First-principles data

MgO (P4₂/mnm) by LDA (VWN) => calculated electronic band gap 3.42 eV; vs lab value: MgO (magnesia, Fm-3m): band gap = 7.8 eV